Al3Sc in Pm-3m (L12 structure, in uniaxial strain normal to (110), lateral lattice held) was studied in DFT (r2SCAN) (remark: past the first instability in r2SCAN), where its lowest phonon frequency at 24% tensile strain (small-supercell wavevectors, translational modes excluded, negative if imaginary) equals -0.77 THz, its lowest phonon frequency at 27% tensile strain (small-supercell wavevectors, translational modes excluded, negative if imaginary) equals -1.50 THz and its lowest phonon frequency at 30% tensile strain (small-supercell wavevectors, translational modes excluded, negative if imaginary) equals -1.81 THz.